First-principles data

Crystal & System & Method & Remark & Thermochemical threshold energy at 0 K [eV] \\
\hline
gas-phase dissociative electron attachment e⁻ + Ta(O)Me3 → Ta(O)Me2 + CH3⁻ & - & CCSD(T)//ωB97X-D3(BJ) & not checked against measurements & 3.42 \\
gas-phase dissociative ionization e⁻ + Ru(allyl)2(CO)2 → Ru(allyl)(CO)2⁺ + allyl + 2 e⁻ & - & ωB97M-V//ωB97X-D3(BJ) & not checked against measurements & 9.62 \\
gas-phase dissociative electron attachment e⁻ + PMe3 → PMe2 + CH3⁻ & - & CCSD(T)//ωB97X-D3(BJ) & not checked against measurements & 3.05 \\
the gas-phase dissociative electron attachment e⁻ + MoO2Me → MoO2 + CH3⁻ & - & CCSD(T)//ωB97X-D3(BJ) & not checked against measurements; some of this molecule's thresholds have a large triples correction & 2.97 \\
gas-phase EI fragmentation pathway Al(CF3)Cl2 + e⁻ → Al(CF3)Cl + Cl⁺ + 2e⁻ & - & PBE0-D3(BJ)//ωB97X-D3(BJ) & not checked against measurements & 17.83 \\
gas-phase dissociative ionization e⁻ + Si(OMe)3(OCH2CF3) → Si(OMe)3 + OCH2CF3⁺ (rearranged) + 2 e⁻ & - & ωB97M-V//ωB97X-D3(BJ) & not checked against measurements & 13.27 \\
the gas-phase ion-pair formation e⁻ + NiCl2(NH3) → NiCl2⁻ + NH3⁺ + e⁻ & - & r²SCAN-D4//ωB97X-D3(BJ) & not checked against measurements & 8.47 \\
gas-phase dissociative electron attachment e⁻ + SnMe(OMe)2 → Sn(OMe)2⁻ + CH3 & - & PBE0-D3(BJ)//ωB97X-D3(BJ) & not checked against measurements & 0.09 \\
gas-phase dissociative ionization e⁻ + tBu-amd → CH3CNC(CH3)3 + NtBu⁺ (rearranged) + 2 e⁻ & parent molecule: the neutral radical of the N,N'-di-tert-butylacetamidinato ligand & r²SCAN-D4//ωB97X-D3(BJ) & not checked against measurements & 8.90 \\
gas-phase EI fragmentation pathway MoClBr4 + e⁻ → MoBr4 + Cl⁺ + 2e⁻ & - & ωB97M-V//ωB97X-D3(BJ) & not checked against measurements & 14.65 \\
gas-phase EI fragmentation pathway ReO2H + e⁻ → ReO2 + H⁺ + 2e⁻ & - & CCSD(T)//ωB97X-D3(BJ) & not checked against measurements; a ground state's spin is unsure & 16.86 \\
fragmentation of gaseous Ti(OH) into Ti⁻ and OH upon electron attachment & - & r²SCAN-D4//ωB97X-D3(BJ) & not checked against measurements; a ground state's spin is unsure & 4.31 \\
the gas-phase dissociative electron attachment e⁻ + InEt(hmds) → In(hmds) + C2H5⁻ & hmds: bis(trimethylsilyl)amido & ωB97M-V//ωB97X-D3(BJ) & not checked against measurements & 0.80 \\
gas-phase dissociative electron attachment e⁻ + NHtBu → tBu + NH⁻ & parent molecule: tert-butylaminyl radical & PBE0-D3(BJ)//ωB97X-D3(BJ) & not checked against measurements & 2.97 \\
the gas-phase dissociative electron attachment e⁻ + InMe2Et → InMe2⁻ + C2H5 & - & PBE0-D3(BJ)//ωB97X-D3(BJ) & not checked against measurements & 1.19 \\
gas-phase dissociative electron attachment e⁻ + TeH(NHMe) → TeH⁻ + NHMe & - & PBE0-D3(BJ)//ωB97X-D3(BJ) & not checked against measurements & -0.16 \\
dipolar dissociation (DD) channel e⁻ + RuCl(OH) → [OH]⁻ + [RuCl]⁺ + e⁻ (gas phase) & - & r²SCAN-D4//ωB97X-D3(BJ) & not checked against measurements & 10.40 \\
the gas-phase dissociative ionization e⁻ + Zn(NMe2) → Zn⁺ + NMe2 + 2 e⁻ & - & CCSD(T)//ωB97X-D3(BJ) & not checked against measurements & 9.90 \\
gas-phase dissociative electron attachment e⁻ + AlH(OMe) → Al(OMe) + H⁻ & - & PBE0-D3(BJ)//ωB97X-D3(BJ) & not checked against measurements & 0.89 \\
the gas-phase dissociative electron attachment e⁻ + Al(CH2tBu)Cl2 → Al(CH2tBu)Cl + Cl⁻ & - & ωB97M-V//ωB97X-D3(BJ) & not checked against measurements & 1.59 \\
gas-phase dissociative electron attachment e⁻ + SiMe3(O2CH) → SiMe3 + O2CH⁻ & - & PBE0-D3(BJ)//ωB97X-D3(BJ) & not checked against measurements & 1.76 \\
gas-phase dissociative electron attachment e⁻ + Ir(EtCp)(C2H4)2 → Ir(C2H4)2 + EtCp⁻ & - & ωB97M-V//ωB97X-D3(BJ) & not checked against measurements & 2.12 \\
the gas-phase ion-pair formation e⁻ + Co(CO)(NO)(OH2) → Co(CO)(OH2)⁺ + NO⁻ + e⁻ & - & ωB97M-V//ωB97X-D3(BJ) & not checked against measurements; unsure, as CCSD(T) disagrees; spin-contaminated & 7.34 \\
gas-phase ion-pair formation e⁻ + CH2(SiMe3)2 → (CH3)3SiCHSi(CH3)3⁺ (rearranged) + H⁻ + e⁻ & parent molecule: bis(trimethylsilyl)methane & PBE0-D3(BJ)//ωB97X-D3(BJ) & not checked against measurements & 9.40 \\
gas-phase dissociative electron attachment e⁻ + SiH2(OiPr) → SiH2 + OiPr⁻ & - & r²SCAN-D4//ωB97X-D3(BJ) & not checked against measurements & 2.25 \\
gas-phase dissociative ionization e⁻ + MoCpMe(CO)3 → MoCp(CO)3⁺ + CH3 + 2 e⁻ & - & PBE0-D3(BJ)//ωB97X-D3(BJ) & not checked against measurements & 9.22 \\
gas-phase dissociative ionization e⁻ + Mo(NtBu)(OH)2 → Mo(OH)2 + NtBu⁺ (rearranged) + 2 e⁻ & - & ωB97M-V//ωB97X-D3(BJ) & not checked against measurements; a ground state's spin is unsure & 10.74 \\
reaction COF2(g) + e⁻ → CF2⁺(g) + O⁻(g) + e⁻ & - & CCSD(T)//ωB97X-D3(BJ) & not checked against measurements & 16.71 \\
gas-phase negative-ion formation process SeF + e⁻ → F⁻ + Se & - & B2GP-PLYP-D3(BJ)//ωB97X-D3(BJ) & not checked against measurements & -0.01 \\
gas-phase ion-pair formation e⁻ + Ga(acac)2 → Ga(acac)⁺ + acac⁻ + e⁻ & acac: acetylacetonato & B2GP-PLYP-D3(BJ)//ωB97X-D3(BJ) & not checked against measurements & 7.11 \\
gas-phase EI fragmentation pathway AsHBr2 + e⁻ → AsBr2 + H⁺ + 2e⁻ & - & B2GP-PLYP-D3(BJ)//ωB97X-D3(BJ) & not checked against measurements & 16.23 \\
gas-phase dissociative electron attachment e⁻ + Mo(iPr)F5 → MoF5⁻ + iPr & - & ωB97M-V//ωB97X-D3(BJ) & not checked against measurements & -2.37 \\